Simulation summary

| compound | symmetry | method | enthalpy of formation [eV atom⁻¹] |
|---|---|---|---|
| V8Al | #139 | r2SCAN | -0.08 |